Calculated properties

transition-state theory on rev-vdW-DF2//r2SCAN+rVV10 run on Cl-terminated Si(111) with one Cl per top-layer Si atom, etch step Cl(g) → Cl (on the site's own Si), with the surface's Si-Si and Si-Si (the named bond) parted (the first reaction of Cl• near the Si-Si back bond of (*Si)2SiCl2; once the site has reacted with 1 Cl2), 1.15 nm^2 surface supercell (remark: r2SCAN+rVV10 missed its lab check on barriers; an adsorbed atom starts beneath the surface; another bond may react more easily; includes the strain of a crowded layer; semilocal DFT tends to lower or remove radicals' barriers) finished: log10 of the rate constant (s⁻¹) from the adsorbed state at 25 °C = 9.3, log10 of the rate constant (s⁻¹) from the adsorbed state at 250 °C = 10.5, log10 of the rate constant (s⁻¹) from the adsorbed state at 600 °C = 11.2